Calculated properties

We ran transition-state theory on r2SCAN+rVV10 on a single Ni adatom on the Ag(100) surface (remark: this method missed its lab check on barriers) and found that its rate per path of hopping in the easiest direction (25 °C) is 1.2 s⁻¹, its rate per path of hopping in the easiest direction (100 °C) is 400 s⁻¹, its rate per path of hopping in the easiest direction (250 °C) is 300000 s⁻¹ and its rate per path of hopping in the easiest direction (400 °C) is 1.2e+07 s⁻¹.
We ran transition-state theory on r2SCAN+rVV10 on a single Ag adatom on Ti(0001) with both in-plane lattice constants reduced by 3% (remark: not checked against measurements; a barrier under about 0.01 eV isn't resolved; the clean slab's structure differs between functionals; the prefactor is assumed, and may be tenfold off; only a scale, as the barrier is under 3 kT) and found that its rate per path of hopping in the easiest direction (25 °C) is 4.7e+12 s⁻¹, its rate per path of hopping in the easiest direction (100 °C) is 6.3e+12 s⁻¹, its rate per path of hopping in the easiest direction (250 °C) is 9.3e+12 s⁻¹ and its rate per path of hopping in the easiest direction (400 °C) is 1.2e+13 s⁻¹.
We ran transition-state theory on HSE06//r2SCAN+rVV10 with r2SCAN+rVV10's prefactor on a single Cr adatom on bare monoclinic ZrO2(-111) (remark: the same calculation in r2SCAN+rVV10 missed its lab check on barriers; assumes that the spin changes freely along the path) and found that its rate per path of hopping in the easiest direction (25 °C) is 1900 s⁻¹, its rate per path of hopping in the easiest direction (100 °C) is 220000 s⁻¹, its rate per path of hopping in the easiest direction (250 °C) is 5.3e+07 s⁻¹ and its rate per path of hopping in the easiest direction (400 °C) is 1.1e+09 s⁻¹.
We ran transition-state theory on PBEsol with r2SCAN+rVV10's prefactor on an isolated Mg adatom on a 1T-SnS₂ monolayer (remark: the same calculation in r2SCAN+rVV10 missed its lab check on barriers) and found that its rate per path of hopping in the easiest direction (25 °C) is 28 s⁻¹, its rate per path of hopping in the easiest direction (100 °C) is 5600 s⁻¹, its rate per path of hopping in the easiest direction (250 °C) is 2.3e+06 s⁻¹ and its rate per path of hopping in the easiest direction (400 °C) is 6.6e+07 s⁻¹.
When a single Ti adatom on the Al(100) surface is calculated with transition-state theory on RPBE with r2SCAN+rVV10's prefactor (remark: the same calculation in r2SCAN+rVV10 missed its lab check on barriers; functionals disagree on its spin), the rate per path of hopping in the easiest direction (25 °C) is 0.20 s⁻¹, the rate per path of hopping in the easiest direction (100 °C) is 96 s⁻¹, the rate per path of hopping in the easiest direction (250 °C) is 110000 s⁻¹ and the rate per path of hopping in the easiest direction (400 °C) is 5.3e+06 s⁻¹.
We ran transition-state theory on RPBE with PBEsol's prefactor on a single Os adatom on Pd(111) (remark: the same calculation in r2SCAN+rVV10 missed its lab check on barriers; functionals disagree on its spin; the slab's magnetism may be an artefact; only a scale, as the barrier is under 3 kT) and found that its rate per path of hopping in the easiest direction (100 °C) is 1.5e+11 s⁻¹, its rate per path of hopping in the easiest direction (250 °C) is 3.3e+11 s⁻¹ and its rate per path of hopping in the easiest direction (400 °C) is 5.2e+11 s⁻¹.
When a single V adatom on the Au(100) surface is calculated with transition-state theory on RPBE with r2SCAN+rVV10's prefactor (remark: the same calculation in r2SCAN+rVV10 missed its lab check on barriers), the rate per path of hopping in the easiest direction (25 °C) is 0.013 s⁻¹, the rate per path of hopping in the easiest direction (100 °C) is 12 s⁻¹, the rate per path of hopping in the easiest direction (250 °C) is 26000 s⁻¹ and the rate per path of hopping in the easiest direction (400 °C) is 1.8e+06 s⁻¹.
When an isolated F adatom on a 1T-PtS₂ monolayer is calculated with transition-state theory on PBEsol with r2SCAN+rVV10's prefactor (remark: the same calculation in r2SCAN+rVV10 missed its lab check on barriers), the rate per path of hopping in the easiest direction (25 °C) is 8600 s⁻¹, the rate per path of hopping in the easiest direction (100 °C) is 550000 s⁻¹, the rate per path of hopping in the easiest direction (250 °C) is 6.4e+07 s⁻¹ and the rate per path of hopping in the easiest direction (400 °C) is 9.1e+08 s⁻¹.
We ran transition-state theory on r2SCAN+rVV10 on an Nb monomer on Nb(100) (remark: this method missed its lab check on barriers) and found that its rate per path of hopping in the easiest direction (25 °C) is 0.043 s⁻¹, its rate per path of hopping in the easiest direction (100 °C) is 28 s⁻¹, its rate per path of hopping in the easiest direction (250 °C) is 44000 s⁻¹ and its rate per path of hopping in the easiest direction (400 °C) is 2.6e+06 s⁻¹.
When a single Sn adatom on the Rh(100) surface is calculated with transition-state theory on r2SCAN+rVV10 (remark: this method missed its lab check on barriers; the program warned about an electronic state), the rate per path of hopping in the easiest direction (25 °C) is 0.52 s⁻¹, the rate per path of hopping in the easiest direction (100 °C) is 190 s⁻¹, the rate per path of hopping in the easiest direction (250 °C) is 150000 s⁻¹ and the rate per path of hopping in the easiest direction (400 °C) is 6.3e+06 s⁻¹.
We ran transition-state theory on RPBE with PBEsol's prefactor on a single Ru adatom on Ru(0001) with Sb in a quarter of its top layer (remark: not checked against measurements; functionals disagree on its spin; the added element's arrangement is assumed) and found that its rate per path of hopping in the easiest direction (25 °C) is 260 s⁻¹ and its rate per path of hopping in the easiest direction (100 °C) is 26000 s⁻¹.
We ran transition-state theory on PBEsol with r2SCAN+rVV10's prefactor on a single Sn adatom on the Pt(100) surface (remark: the same calculation in r2SCAN+rVV10 missed its lab check on barriers) and found that its rate per path of hopping in the easiest direction (25 °C) is 0.010 s⁻¹, its rate per path of hopping in the easiest direction (100 °C) is 8.1 s⁻¹, its rate per path of hopping in the easiest direction (250 °C) is 16000 s⁻¹ and its rate per path of hopping in the easiest direction (400 °C) is 1.1e+06 s⁻¹.